V3GaN [Cmcm], no spin by r²SCAN => E_f -0.77 eV atom⁻¹
magnesium metastannate (MgSnO3) [R3c] by r²SCAN => B0 175 GPa
Fe7Co4Ga [P-1] by r²SCAN => magnetization M 2.20 μ_B/atom
BaSr2(PO4)2 [R-3m] by r²SCAN => mass density 4.81 g/cm3, formation energy ΔEcp relative to the most competing phases 13 meV atom⁻¹, cohesion energy 5.85 eV atom⁻¹
CaFeSi2O6 hedenbergite, bands: r2scan by constrained RPA (on r2SCAN's bands without spin) => constrained-RPA on-site interaction U for the frontier d manifold 6.3 eV, JH (cRPA, frontier d bands) 0.59 eV, frontier d-band interaction-to-bandwidth ratio U/W (cRPA) 2.28
Ti2NiB2 [P4/mbm] by r²SCAN => mass density 5.65 g/cm3, formation energy ΔEcp relative to the most competing phases 57 meV atom⁻¹, cohesion energy 6.04 eV atom⁻¹, electronic density of states at the Fermi level N(EF) 0.55 per eV per atom
CaAl2Si2-type BaMg2As2 [P-3m1], (20-21) surface by r²SCAN => surface energy σ 0.64 J m⁻²
manganese metatitanate-II by PBEsol+DMFT at 600 K, paramagnetic => largest equal-time local moment along one axis in DMFT 4.84 μB, largest long-lived local moment along one axis in paramagnetic DMFT 4.82 μB